Calculated properties

Compound	Space group	Theory	Remark	Formation energy per atom [eV per atom]
CdMgSe2	P3m1	rSCAN	doubtful: it includes the strain energy of another functional's geometry	-1.11
InBiGaAlSb₄	Ama2, no. 40	r2SCAN meta-GGA	-	-0.05